DFT results

According to r²SCAN, Sr2AgAl7 (P4mm) has a 4d-projected electron count per Ag site in the occupied bands of 9.8, a DOS-weighted average of E − EF over occupied Ag 4d states of -5.54 eV, a 3p-projected electron count per Al site in the occupied bands of 2.4 and a DOS-weighted average of E − EF over occupied Al 3p states of -2.90 eV.

At the r2SCAN+U level, ZnNiVO4 (Imma) shows a 3d-projected electron count per Zn site in the occupied bands of 9.9, a DOS-weighted average of E − E_VBM over occupied Zn 3d states of -5.35 eV, a 3d-projected electron count per Ni site in the occupied bands of 8.2, a DOS-weighted average of E − E_VBM over occupied Ni 3d states of -3.12 eV, a 3d-projected electron count per V site in the occupied bands of 2.9 and a DOS-weighted average of E − E_VBM over occupied V 3d states of -3.42 eV.

According to r2SCAN+rVV10, BiAs3 (Pmm2, No. 25) has a 6s-projected electron count per Bi site in the occupied bands of 1.9, a DOS-weighted average of E − EF over occupied Bi 6s states of -10.96 eV, a 6p-projected electron count per Bi site in the occupied bands of 2.7, a DOS-weighted average of E − EF over occupied Bi 6p states of -3.83 eV, a 4s-projected electron count per As site in the occupied bands of 1.8 and a DOS-weighted average of E − EF over occupied As 4s states of -10.81 eV.

According to r²SCAN, Zr3Pt2CuAl3 (P-62m, No. 189) has a 4d-projected electron count per Zr site in the occupied bands of 3.0, a DOS-weighted average of E − EF over occupied Zr 4d states of -2.72 eV, a 5d-projected electron count per Pt site in the occupied bands of 8.9, a DOS-weighted average of E − EF over occupied Pt 5d states of -4.31 eV, a 3d-projected electron count per Cu site in the occupied bands of 9.6 and a DOS-weighted average of E − EF over occupied Cu 3d states of -4.20 eV.